DFT results

TaGeSi [#123] was studied in r2SCAN meta-GGA, where its calculated electronic band gap equals 0.00 eV. Measurements on TaGeSi (phase not stated) find a band gap of 0 eV (metallic, no gap).

Within DFT-LDA, SnSi7 [P-43m] (-1% biaxial strain in the (001) plane) is found to have a softest optical mode frequency at q = 0 (negative if unstable) of 88.17 cm-1.

Ba2ZrTiO6 [Fm-3m] (+1.5% biaxial strain in the (001) plane) was studied in DFT-LDA, where its conduction-band effective mass equals 0.56 mₑ.

Within DFT (PBE), LiCdF3 [#221] is found to have a conduction-band effective mass of 0.29 mₑ.

zirconium dioxide (ZrO2) [#29] (under biaxial strain of +1% in the (001) plane) was studied in DFT (PBE), where its hole effective mass mh* harmonically averaged over directions equals 1.880 mₑ, its energy relative to the unstrained structure equals 2.725 meV/atom and its mean biaxial stress (tension positive) equals 3.655 GPa.

Cs3CuS [#194] was studied in DFT (PBEsol), where its E_form equals -0.27 eV/atom.

Within optB88-vdW, MoSeTe [#187] is found to have an atomic volume of 24.2 Å³ per atom.

ZrSi2CGe2 [#44] was studied in SevenNet-l3i5 (machine-learned potential), where its softest optical mode frequency at q = 0 (negative if unstable) equals 76.64 cm-1.

Within DFT (PBEsol), Hf2Zr4CB5 [P3m1] (-1% uniaxial strain along [0001]) is found to have an atomic volume of 13.8 Å³ per atom.

Sc3C2I [#164] was studied in DFT (PBE), where its softest optical mode frequency at q = 0 (negative if unstable) equals 65.14 cm-1.

B27 titanium monosilicide (-1.2% uniaxial strain parallel to [100]) was studied in DFT-LDA, where its calculated electronic band gap equals 0.00 eV. When unstrained TiSi (Pnma) is measured, the band gap is 0 eV (metallic, no gap).

Within DFT-LDA, MnNi3Al2 [I4/mmm] (I4/mmm order with 67% unlike pairs) is found to have a DOS near EF (about ±0.4 eV) of 0.621 states/eV per atom, a DOS spin polarization near EF of -22.51 % and a largest on-site spin moment of 3.035 Bohr magnetons.

Mg3PAs [Pmm2] (+3% biaxial strain in the (001) plane) was studied in DFT-LDA, where its calculated electronic band gap equals 0.84 eV.

Within r2SCAN meta-GGA, CdZnSeTe [#160] (+1.5% uniaxial strain parallel to [1-100]) is found to have a calculated electronic band gap of 1.14 eV.

Within DFT (PBE), CsCdF2I [#47] (under biaxial strain of -0.5% in the (001) plane) is found to have an a of 4.073 Å, a b-axis length of 4.410 Å, a c lattice constant of 15.36 Å, a D_calc of 4.939 g/cm³, a mean nearest-neighbour distance of 2.656 Å and a shortest F–neighbor distance in the first coordination shell of 2.268 Å.

zinc oxide (ZnO) (+1% uniaxial strain parallel to [11-20]) was studied in Tersoff (force field), where its softest optical mode frequency at q = 0 (negative if unstable) equals 129.0 cm-1.